Q: What does PBEsol give for LaYO3 (P3m1)?
A: The formation energy from the elements is -3.5 eV/atom.

Task: estimate the PBE result for HfSe<sub>2</sub>Te<sub>2</sub>Zr (Pm) (remark: doubtful: it includes the strain energy of another functional's geometry).
Answer: formation energy from the elements -1.2 eV/atom

Task: estimate the r²SCAN result for ordered Ge<sub>0.5</sub>Sn<sub>0.5</sub>O<sub>2</sub> (P2<sub>1</sub>/c).
Answer: formation energy from the elements -1.8 eV/atom

Q: What does TPSS give for GeBiSbTe4 (R3m) (remark: doubtful: it includes the strain energy of another functional's geometry)?
A: The formation energy from the elements is -0.2 eV/atom.

Task: estimate the PBEsol result for Co<sub>2</sub>NiSi<sub>6</sub> (P-3m1).
Answer: formation energy from the elements -0.6 eV/atom

Q: What does SevenNet-l3i5 (machine-learned potential) give for Hf<sub>2</sub>CH (R-3m)?
A: The formation energy from the elements is -0.7 eV/atom.

Q: What does PBE give for a sheet of TiPtS3Te?
A: The formation energy from the elements is -0.7 eV/atom.

Task: estimate the SevenNet-l3i5 (machine-learned potential) result for Co5PdNi4 (P3m1).
Answer: formation energy from the elements 0.0 eV/atom

Q: What does PBE give for Al<sub>3</sub>GaO<sub>12</sub>Sc<sub>4</sub> (R3) (remark: doubtful: it includes the strain energy of another functional's geometry)?
A: The formation energy from the elements is -3.0 eV/atom.

Task: estimate the LDA result for CrVO4-type indium vanadate.
Answer: formation energy from the elements -2.3 eV/atom

Task: estimate the PET-OMat-S+D3(BJ) (machine-learned potential) result for S<sub>6</sub>Sn<sub>2</sub>Ti (C2/m).
Answer: formation energy from the elements -0.8 eV/atom

Task: estimate the r²SCAN+rVV10 result for a 2D form of S<sub>4</sub>Se<sub>2</sub>Sn<sub>2</sub>Ti (Cm) (1 layer).
Answer: formation energy from the elements -0.7 eV/atom